Computed values

| Crystal | System | Theory | Remark | Average a-axis polar displacement of titanium atoms [Å] | Mean Ti polar displacement along the b axis [Å] | avg. Ti polar shift ∥ c [Å] |
|---|---|---|---|---|---|---|
| rutile-phase TiO₂ doped substitutionally with 1 La in place of Ti and interstitially with 1 Li per 8 formula units | lowest in energy of the arrangements tried, relaxed to σij = 0, P1 space group, indexed on the ideal rutile cell with a ≤ b | DFT (LDA) | not checked against measurements; the rutile cell is partly reconstructed; undoped rutile TiO2 comes out much too soft; includes local shifts around the defects | 0.058 | 0.085 | 0.027 |